Computed values

| Crystal | Space group | System | Theory | Result |
|---|---|---|---|---|
| CaAg5F8 | I-4 | Cu substituting for Ag (4-fold site), 1 in 10 | PBEsol | lattice constant a 6.836 Å; lattice constant c 8.010 Å; mean distance from the doped site to its 4 nearest neighbours 1.910 Å; change in volume per atom -4.776 % |
| rhombohedral CaZn2TeO6 | R3 | S at the O position (SO) (site 1 of 2), 1 in 24 | HSE06 | lattice constant a 5.408 Å; lattice constant c 14.61 Å; mean distance from the doped site to its 2 nearest neighbours 2.316 Å; change in volume per atom 3.298 % |
| tetragonal InCr4CoSe8 | I-4m2 | As at the Se position (AsSe) (next to 3 Cr and 1 In), 1 in 16 | PBEsol | lattice constant a 7.357 Å; lattice constant c 10.42 Å; mean distance from the doped site to its 4 nearest neighbours 2.489 Å; change in volume per atom -0.804 % |
| triclinic Mg2Zn3S2O3 | P1 | - | HSE06 | volume 14.9 Å³ per atom |